Simulation summary

With DFT (PBEsol), we obtain for a palladium atom occupying a ruthenium lattice site in RuIr3Co3 (P63/m, No. 176) (1/4 substitution) a density of states within about 0.4 eV of the Fermi level of 1.331 states/eV per atom, a spin polarisation near the Fermi level of 3.14 % and a largest spin moment on one atom of 1.295 μB.
With HSE06 hybrid DFT, we obtain for a gold atom occupying a palladium lattice site (site 1 of 3) in Pd4Ni2Ge2Si (Amm2, No. 38) (1/16 substitution) a density of states within about 0.4 eV of the Fermi level of 0.166 states/eV per atom.